{"formula": "Re2AgGa", "sg": "P4/mmm", "case": "at 2 GPa", "xc": "r2SCAN", "calculated band gap [eV]": 0.00}
{"formula": "C5GeSi4", "sg": "R3m, rhombohedral", "case": "+3% biaxial strain in the (0001) plane, other dimensions held", "xc": "PBE", "calculated band gap [eV]": 1.66}
{"formula": "Al2GaIn3Sb6", "sg": "Cm, monoclinic", "case": "+1.6% biaxial strain in the (100) plane", "xc": "PBEsol", "calculated band gap [eV]": 0.00}
{"formula": "Co2S6Ta9", "sg": "P-62m, hexagonal", "xc": "WC", "calculated band gap [eV]": 0.00}
{"formula": "Cd4Se5Zn", "sg": "I-4m2, tetragonal", "case": "+1.6% uniaxial strain along [001], other dimensions held", "xc": "HSEsol", "calculated band gap [eV]": 1.41}
{"formula": "InGa5P3As3", "sg": "Pm", "case": "-4.5% uniaxial strain along [100], other dimensions held", "xc": "PBEsol", "calculated band gap [eV]": 0.68}
{"formula": "HfO8Sn3", "sg": "R-3m, rhombohedral", "xc": "HSE06", "calculated band gap [eV]": 2.53}
{"formula": "ScInN2", "sg": "R-3m", "xc": "PBE0", "calculated band gap [eV]": 2.86}